GAM gives tetragonal V$_{10}$MnCuSi$_4$ (space group No. 121) (remark: doubtful: it includes the strain energy of another functional's geometry) an enthalpy of formation of -0.67 eV atom⁻¹. GGA-PBEsol predicts that monoclinic MnRu$_{15}$Si$_8$ (space group No. 8) has an average DOS within approximately ±0.4 eV of the Fermi level of 0.783 states/eV per atom, a spin polarization ratio near the Fermi energy of -0.52 % and a maximum local spin moment of 2.384 μ_B. GGA-PBEsol gives a neutral $\mathrm{Va_{Ti}}$ center (site 3 of 5) in monoclinic ordered Hf$_{0.5}$Ti$_{2.5}$VN$_2$ (space group No. 6) (36-atom cell, from the pure elements) a ΔE$_f$ of 4.03 eV. r2SCAN+rVV10 gives orthorhombic ordered PbSnSe$_{0.5}$Te$_{1.5}$ (space group No. 65) a volume of 31.7 Å3/atom. PET-OMat-S (machine-learned potential) predicts that the (001) surface of AgBS2 (space group P21) (14.2 Å film) has a surface energy σ of 0.21 J/m². HSE gives the (010) surface of BaN6 (space group P21/m) (4.3 Å film) a mean nearest-neighbor separation of 1.386 Å, a slab thickness between the outermost nuclei of 3.149 Å and a shortest interatomic contact of 1.157 Å. r²SCAN gives hexagonal MgRh$_6$Si$_4$ (space group No. 187) an average DOS within approximately ±0.4 eV of the Fermi level of 0.361 states/eV per atom. rVV10 gives a $\mathrm{Bi_{Se}}$ center in monoclinic AlSeI (space group No. 12) (1 in 12) a net spin magnetic moment per cell of 1 μ_B and a maximum local spin moment of 0.235 μ_B. r²SCAN gives the (110) surface of CaSn2S3 (space group I4/mmm) (11.4 Å film) a valence band maximum below the vacuum level of 4.49 eV. vdW-DF-cx predicts that tetragonal Cu$_4$LaSb$_3$O$_4$S$_2$Se$_2$ (space group No. 107) (remark: doubtful: the gap is so narrow that the bands may be inverted) has an electron effective mass of 0.17 m0. TASK predicts that a $\mathrm{Sb_{Se}}$ center (next to 1 Mo and 2 Ti) in triclinic TiMo$_3$Se$_3$Te$_5$ (space group No. 1) (1 in 6) has an average DOS within approximately ±0.4 eV of the Fermi level of 0.413 states/eV per atom. r²SCAN gives a neutral $\mathrm{Va_{Mn}}$ center in monoclinic sodium manganate(VII) (space group No. 14) (24-atom cell) a maximum host-atom displacement of 2.767 Å. HISS predicts that orthorhombic ordered Au$_2$Sn$_{0.5}$Si$_{0.5}$Sb (space group No. 74) has an average DOS within approximately ±0.4 eV of the Fermi level of 0.350 states/eV per atom. GGA-PBEsol gives a $\mathrm{F_{S}}$ center (site 3 of 3) in monoclinic ordered ZnS$_{0.5}$Se$_{0.5}$ (space group No. 6) (1 in 6) a calculated widest gap in the density of states around E$_F$ of 0.610 eV and a calculated electronic gap between occupied and empty levels of 0.000 eV. GGA-PBEsol gives the (001) facet of orthorhombic La$_2$In (space group No. 62) (4.9 Å film) a mean nearest-neighbor separation of 3.210 Å, a slab thickness between the outermost nuclei of 3.570 Å and a shortest interatomic contact of 3.122 Å. GGA-PBEsol gives a neutral O vacancy in a sheet of SrO4Cl2 (28-atom cell, from the pure elements) a ΔE$_f$ of 0.46 eV. MACE-MPA-0 (machine-learned potential) predicts that a $\mathrm{O_{C}}$ center in hexagonal Zr$_3$CN$_2$ (space group No. 187) (1 in 6) has a substitution energy of -3.97 eV. GGA-PBEsol predicts that a $\mathrm{Cr_{Mo}}$ center in tetragonal MoSiC$_2$ (space group No. 115) (25% Cr) has an average DOS within approximately ±0.4 eV of the Fermi level of 0.558 states/eV per atom, a spin polarization ratio near the Fermi energy of -0.51 %, a net spin magnetic moment per cell of 2.751 μ_B and a maximum local spin moment of 2.168 μ_B. r²SCAN predicts that the (100) facet of tetragonal trinickel silicide (space group No. 139) (7.0 Å film) has a mean nearest-neighbor separation of 2.335 Å, a slab thickness between the outermost nuclei of 5.249 Å and a shortest interatomic contact of 2.308 Å. r²SCAN predicts that monoclinic Ca$_2$LaInSeS$_3$ (space group No. 6) has an average bond length from Se to its 6 closest atoms of 3.016 Å and an average bond length from S to its 6 closest atoms of 2.966 Å. GGA-PBEsol predicts that a sheet of Pt3TeS5 (remark: doubtful) has an electron affinity (EA) of 4.18 eV. WC predicts that monoclinic NbAl$_4$ (space group No. 8) has an average DOS within approximately ±0.4 eV of the Fermi level of 0.442 states/eV per atom. r²SCAN predicts that the (100) facet of tetragonal Sr$_4$BiTe$_2$Br (space group No. 139) (6.6 Å film) has a calculated E$_{gap}$ of 1.69 eV. GGA-PBEsol gives a $\mathrm{Cl_{S}}$ center (next to 4 Cd) in monoclinic ordered Mg$_{0.2}$Cd$_{0.8}$S$_{0.4}$Se$_{0.6}$ (space group No. 8) (1 in 6) a calculated widest gap in the density of states around E$_F$ of 0.621 eV and a calculated electronic gap between occupied and empty levels of 0.000 eV. GGA-PBEsol gives the (100) surface of GdTe2 (space group P4/nmm) (11.0 Å film) a mean nearest-neighbor separation of 3.089 Å, a slab thickness between the outermost nuclei of 9.547 Å and a shortest interatomic contact of 3.020 Å. PBEsol+DMFT gives the (001) facet of tetragonal CrRh$_2$ (space group No. 139) (11.0 Å film) a calculated E$_{gap}$ of 0.00 eV. r²SCAN predicts that a $\mathrm{Se_{C}}$ center in hexagonal tungsten monocarbide (1 in 18) has a cell parameter a of 2.942 Å, a lattice constant c of 2.865 Å, a ⟨d⟩ from the doped site to its 6 NNs of 2.360 Å and an atomic volume change ΔΩ/Ω$_0$ of 3.110 %. PET-MAD-S 1.6 (machine-learned potential) gives LaZrTe3 (space group C2/m) a lowest zone-center optical phonon frequency (negative if imaginary) of 58.01 1/cm. v2-sregTM gives a $\mathrm{Ge_{Al}}$ center (next to 6 Ag and 4 Al) in monoclinic YAg$_7$Al$_5$ (space group No. 5) (1 in 10) an average DOS within approximately ±0.4 eV of the Fermi level of 0.304 states/eV per atom. r2SCAN+D3(BJ)-ATM gives tetragonal HfPdCu (space group No. 129) an average DOS within approximately ±0.4 eV of the Fermi level of 0.312 states/eV per atom. r2SCAN+D3(BJ) predicts that trigonal Hf$_2$ZrSe$_2$Te$_4$ (space group No. 156) has a cell parameter a of 3.907 Å and a lattice constant c of 19.77 Å. DFT-LDA gives a 2D sheet of orthorhombic YSI (space group No. 59) (2 layers) a harmonic mean of the directional hole effective masses of 0.410 m0.